DFT results

formula  space group  method  result
AgSbO3  Cmcm, #63  SCAN  mass per unit volume 7.37 g cm⁻³
MnRhAl2  I4/mmm, #139  r2SCAN meta-GGA  mass per unit volume 6.45 g cm⁻³; energy above the lowest-energy combination of other phases 52 meV atom⁻¹; cohesive energy per atom 4.66 eV atom⁻¹; electronic DOS g(EF) 0.38 per eV per atom